First-principles data

At the HSE06 level, a Va_B⁰ center in Ag2SbBS4 in #31 (pure-element reservoirs, 32-atom supercell) (remark: doubtful: it includes the strain energy of another functional's geometry) shows a defect formation energy of 2.61 eV.

At the sX-LDA level, SrCaNF in R3m shows a calculated smallest direct gap of 2.352 eV.